DFT results

With hybrid DFT (HSE06), we obtain for V2Ru (10-10) [P-3m1, no. 164] (10.9 Å thick) (remark: doubtful: it includes the strain energy of another functional's geometry) a surface energy of 3.38 J/m².
With DFT-PBEsol, we obtain for AgRu (11-20) [R-3m, no. 166] (9.5 Å thick) a surface energy of 1.86 J/m².